First-principles data

Formula, System, Theory, Remark, Result
amorphous LaAlO3, V on Al's site, DFT-HSE06, this method missed its lab check; a learned potential made the glass, σ[ε_vert(+2→+1) − E_VBM] over sites 0.47 eV; σ[ε_vert(+1→+2) − E_VBM] over sites 0.33 eV; σ[ε_vert(+1→0) − E_VBM] over sites 0.36 eV; σ[ε_vert(0→+1) − E_VBM] over sites 0.35 eV; σ[ε_vert(-1→0) − E_VBM] over sites 0.30 eV
amorphous SnO2, N on O's site, DFT-HSE06, this method missed its lab check; a learned potential made the glass, σ[ε_vert(-1→0) − E_VBM] over sites 0.29 eV
amorphous Al2O3, S_Al, DFT-HSE06, this method missed its lab check; a learned potential made the glass, σ[ε_vert(+2→+1) − E_VBM] over sites 0.42 eV; σ[ε_vert(0→+1) − E_VBM] over sites 0.34 eV
amorphous Ga2O3, S_O, DFT-HSE06, this method missed its lab check; a learned potential made the glass; only 2 of 6 sites gave a value, σ[ε_vert(+1→+2) − E_VBM] over sites 0.40 eV